RPBE//r²SCAN+rVV10 gives the reaction SbH3(g) → SbH2* + H* (dissociative adsorption) at neighbouring atoms of two dimers in one row (bare Si and bare Si) on otherwise H-terminated Si(001)-(2×1) (2.36 nm² simulation cell) (remark: not checked against measurements) a reaction energy (from the separated reactants to the product) of -2.36 eV.
rev-vdW-DF2//r²SCAN+rVV10 gives the reaction Mo(cht)(CO)3 → Mo(cht)(CO)2* + CO* (Mo(cht)(CO)3 = tricarbonyl(cycloheptatriene)molybdenum) at a full inhibitor layer of acetylacetone (enol) (bound by Hacac → C5H7O2* + ½ H2; 3.3 per nm²), less one molecule per cell, on Mo(110) (clean surface) (1.54 nm² periodic slab model) (remark: not checked against measurements; a spectator ligand has slipped on or left its metal) a reaction energy (from the separated reactants to the adsorbed products) of -0.74 eV.
optB88-vdW//r²SCAN+rVV10 gives the reaction [C5H9O2]* + HfCl4 → Cl* + [C5H9O2]HfCl3* at a full inhibitor layer of pivalic acid (bound by tBuCOOH → C5H9O2* + ½ H2; 3.4 per nm²) on Cu(111) (clean surface) (1.48 nm² periodic slab model) (remark: not checked against measurements; a chelated product may be lower; a product has no bond to the surface, and might desorb) a reaction energy (from the separated reactants to the adsorbed products) of -0.86 eV.
optB88-vdW//rev-vdW-DF2 predicts that the reaction Mo(HN(CH3)2)(N(CH3)2)(NH)* → Mo(N(CH3)2)(NH)* + HN(CH3)2* on Mo/N-terminated β-Mo2N(001) (remark: this method puts whole depositions too far uphill) has a reaction energy (each species adsorbed separately) of -0.30 eV.